Simulation summary

bulk InSb (F-43m) in which 6.25% of the antimony sites are occupied by tellurium (impurity density 9.0×10²⁰ cm⁻³) (ordered neutral dopants, r2SCAN+rVV10 lattice parameters of the pristine host, spin-orbit coupling neglected) was studied in LAK on r2SCAN geometries (remark: not checked against measurements; the sampled k-points may miss some valleys), where its Fermi level position above the CBM (pristine host, same electron density, compensating jellium) equals 0.996 eV.
InGaZnO4 (R3m) with B on 11.1% of the Zn sites (1.4×10²¹ cm⁻³) (crystal with Ga and Zn in separate layers, periodic array of neutral dopants, at the undoped r2SCAN lattice, site symmetry m, no spin-orbit coupling) was studied in r2SCAN meta-GGA (remark: not checked against measurements; another form is close in energy, and other methods may prefer it), where its εF − εc equals 1.321 eV.
Within LAK on r2SCAN geometries, bulk GaSb (F-43m) in which 3.12% of the gallium sites are occupied by silicon (impurity density 5.5×10²⁰ cm⁻³) (ordered neutral dopants, r2SCAN+rVV10 lattice parameters of the pristine host, spin-orbit coupling neglected) (remark: not checked against measurements; the sampled k-points may miss some valleys) is found to have a Fermi level position above the CBM (pristine host, same electron density, compensating jellium) of 0.462 eV.
Te-doped AlAs (F-43m, 6.25% of As sites substituted, 1.4×10²¹ cm⁻³) (neutral dopants in a periodic supercell, undoped r2SCAN lattice parameters, without SOC) was studied in r2SCAN meta-GGA (remark: not checked against measurements), where its Fermi level position above the CBM (pristine host, same electron density, compensating jellium) equals 0.490 eV.